DFT results

## InNi₄Ca₂Sb₃ in C222, #21, La replacing Ca, 1 out of 6
r²SCAN results
unit-cell parameter a: 6.168 Å
unit cell dimension b: 6.170 Å
cell length c: 10.29 Å
avg. dopant–NN distance (16 neighbors): 3.358 Å
volumetric strain based on volume per atom: 0.592 %

## ordered Mo₀.₇₅W₀.₂₅SeS in Cm, #8
r²SCAN+D3(BJ) results
energy relative to the composition-weighted average of Mo₃WS₈ and Mo₃WSe₈ in their Imm2 forms: 0.212 meV atom⁻¹

## ReMo₃TaS₁₀ in Cm, #8
vdW-DF-cx results
remark: doubtful: it includes the strain energy of another functional's geometry
ΔEf: -1.10 eV atom⁻¹

## BiHfMg(100) in P4/nmm, #129, 10.8 Å thin film
r²SCAN+SOC results
E_surf: 1.10 J m⁻²

## Ti₅Sc₃N₈ in R3̄m, #166
GGA-PBEsol results
calculated E_gap: 0.00 eV

## ordered Zr₀.₅Ti₀.₅SeTe, Sc replacing Zr in a sheet, 1 out of 12
GGA-PBEsol results
remark: doubtful
net spin magnetization integrated over the cell: 1 μB

## In₃Zn₂ in P4/mbm, #127
GGA-PBEsol results
compression modulus: 53 GPa

## YBa₂O₃F(100) in P4/nmm, #129, 6.5 Å thin film
HSE06 results
E_surf: 0.69 J m⁻²

## Al₆OsReU₄ in P3̄m1, #164
GGA-PBEsol results
theoretical density: 11.70 g/cm³
average nearest-neighbor distance: 2.763 Å
unit-cell parameter a: 5.216 Å
cell length c: 8.982 Å
avg. distance from Os to its 6 NNs: 2.691 Å
avg. distance from Re to its 6 NNs: 2.710 Å

## SnCuAg₂Se₄(100) in I4̄, #82, 11.7 Å thin film
r²SCAN results
valence band maximum below the vacuum level: 5.24 eV

## ordered Cd₀.₂Zn₀.₈Se₀.₆Te₀.₄ in Imm2, #44
HSE06 results
calculated minimum direct energy gap: 1.826 eV

## Pt₂Nb(110) in Immm, #71, 11.4 Å thin film
WC results
calculated E_gap: 0.00 eV

## CrLiBr₄ in P2/m, #10, 2D sheet, 2 ML
LDA+U results
calculated E_gap: 0.99 eV

## Sr2Pd4InAs3 in C222, Cd substituting for Pd (site 1 of 3), 1 in 12
PET-OMat-S (machine-learned potential) results
ΔE_sub: 0.58 eV

## ordered SrCuSi₀.₅Ge₁.₅ in Pm, #6
HSE12s results
remark: doubtful: it includes the strain energy of another functional's geometry
energy relative to the composition-weighted average of SrCuSi₂ and SrCuGe₂ in their Cmcm forms: -2.734 meV atom⁻¹

## CdKAs(100) in P4/nmm, #129, 9.0 Å thin film
GGA-PBEsol results
E_surf: 0.44 J m⁻²